First-principles data

| compound | symmetry | system | functional | remark | result | measured |
|---|---|---|---|---|---|---|
| CsRb3Li2Sb2 | Pm | - | HSE | doubtful: it includes the strain energy of another functional's geometry | ΔE_mix vs. Cmcm Cs2LiSb and Cmcm Rb2LiSb 2.666 meV atom⁻¹ | - |
| tetragonal Hg2CuBS4 | I-4, tetragonal | - | GGA-PBEsol | - | formation energy per atom -0.29 eV atom⁻¹ | - |
| Pt5S4Se6 | P-3m1 | neutral Pt interstitial, 60-atom cell | GFN1-xTB (tight binding) | - | calculated ε(lowest unoccupied) − ε(highest occupied) 0.000 eV | - |
| monoclinic Pb3BaO4 | Pm, monoclinic | - | rSCAN | doubtful: it includes the strain energy of another functional's geometry | formation energy per atom -1.65 eV atom⁻¹ | - |
| Be3Nb | R-3m | - | r²SCAN | - | cell length a 4.561 Å; lattice parameter c 21.01 Å | a = 4.561, c = 21.05 Å (hR12) |
| cubic Pd12V | Im-3, cubic | platinum replacing palladium, Pt doping level: 8.33% | HSE | - | electronic density of states near the Fermi level (within about 0.4 eV) 0.804 states/eV per atom | - |
| hexagonal NiCo | P-6m2, hexagonal | - | GGA-PBEsol | - | mean atomic volume 10.4 Å³ per atom | - |
| monoclinic In2Sr2O5 | C2/m, monoclinic | (100)-oriented surface, 19.2 Å thick film | mBEEF | - | valence band maximum below the vacuum level 4.25 eV | - |
| Cd3ZnTe4 | Cm | - | HSEsol | - | calculated bandgap 1.57 eV | - |
| tetragonal Ag8Au | I4/mmm, tetragonal | (110)-oriented surface, 12.2 Å thick film | r²SCAN | - | vacuum work function 4.23 eV | - |
| monoclinic ZnCu2SiS3Se | Cm, monoclinic | - | r²SCAN | - | calculated minimum vertical band gap 1.441 eV | - |
| monoclinic AgNCO | P2_1/m, monoclinic | germanium replacing silver, 1-in-8 replacement | DD-r2SCANH | - | calculated ε(lowest unoccupied) − ε(highest occupied) 2.308 eV; net spin magnetic moment per cell 1 μ_B; maximum atom-resolved spin moment 0.152 μ_B | - |